{"compound": "NV⁻ center in diamond under (+2, +2, −1)% strain", "method": "PBE spin-spin tensor", "D_ZFS [MHz]": 2647, "non-axial zero-field splitting parameter E [MHz]": 0.837}
{"compound": "NV⁻ in 3C-SiC with side C+C at (+2, +2, −2)% strain", "method": "Our DFT code (PBE, 216 sites)", "D_ZFS [MHz]": 636.4, "non-axial zero-field splitting parameter E [MHz]": 318, "Fermi contact hyperfine coupling a of ¹³C at C1 [MHz]": 47.9}
{"compound": "neutral VV center in 3C-SiC with Ge at the side site and Sn at the back site under (+1.5, −1.3, −1)% strain", "method": "VASP (PBE)", "D_ZFS [MHz]": 1601, "non-axial zero-field splitting parameter E [MHz]": 122}